Q: What does DFT-LDA give for trigonal ordered Mg0.25Cd0.25Zn0.5O [#156] (-1.5% biaxial strain in the (0001) plane) (remark: doubtful: the gap is so narrow that the bands may be inverted)?
A: The conduction-band effective mass is 0.11 m0.

Q: What does DFT-LDA give for tetragonal Rb6BiAs [#123]?
A: The E_f is -0.44 eV atom⁻¹.

Q: What does Stillinger-Weber (force field) give for monoclinic ordered CdS0.25Se0.5Te0.25 [#6] (-2% biaxial strain in the (001) plane)?
A: The atomic volume is 27.7 A^3/atom.

Q: What does r2SCAN meta-GGA give for cubic LaPbAlNbO6 [#216] (+2% biaxial strain in the (111) plane)?
A: The near-Fermi-level density of states (DOS, window half-width ≈ 0.2 eV) is 0.486 states/eV per atom, the strain energy is 5.500 meV atom⁻¹ and the mean biaxial stress (tension positive) is 4.311 GPa.

Q: What does DFT (PBE) give for orthorhombic AuAg3In3Ga [#38] (-3% biaxial strain in the (010) plane)?
A: The atomic volume is 20.3 A^3/atom.

Task: estimate the DFT (PBE) result for tetragonal ordered Hf0.5Zr0.5Si0.5Ge0.5O4 [#82] (+3.38% shear strain between [110] and [001]).
Answer: computed minimum direct band gap 4.169 eV

Task: estimate the LAK result for tetragonal Zr2Rh [#140] (-2.25% biaxial strain in the (001) plane, other dimensions held).
Answer: near-Fermi-level density of states (DOS, window half-width ≈ 0.2 eV) 1.185 states/eV per atom

Task: estimate the HSE06 hybrid DFT result for monoclinic ordered SnS0.375Se0.625 [#12] (remark: doubtful: the step to a band edge, which was taken from another method's bands, may not hold here).
Answer: computed electronic band gap 0.00 eV